Computed values

amorphous InGaZnO4 generated with a cooling rate of 270 K/ps, random O atom, free of defects | r²SCAN with a full core hole (remark: such values missed their lab check; a learned potential made the glass) | average oxygen K-edge X-ray absorption threshold of 32 sites, taken where the cross section reaches 0.25 Mb with 1 eV broadening and calibration against the measured peak of ZnO 531.92 eV | 32-site minimum of the O K-shell photoabsorption threshold E_th (0.25 Mb crossing, 1 eV smearing, calibrated to the experimental ZnO peak position) 530.68 eV | highest O K-edge XAS onset energy among 32 sites (at a cross section of 0.25 Mb, broadened by 1 eV, aligned to the experimental ZnO peak) 532.78 eV | variability (1 SD) of the O K-edge absorption threshold across 32 sites 0.48 eV | average O K-edge XAS onset for the 5 atoms with 2 In and 1 Ga nearest neighbors (σ_abs = 0.25 Mb, 1 eV broadening, calibrated against the measured peak of ZnO) 531.68 eV | average O K-edge XAS onset for the 3 atoms with 1 In and 2 Ga nearest neighbors (σ_abs = 0.25 Mb, 1 eV broadening, calibrated against the measured peak of ZnO) 532.39 eV